compound; symmetry; functional; remark; energy of mixing from Ag2B2S3Se and Ag2B2Te3Se in the C2 structure [meV/atom]
Ag2B2TeS2Se; C2; HSE; doubtful: the cell and its end members may not have kept one structure; 3.328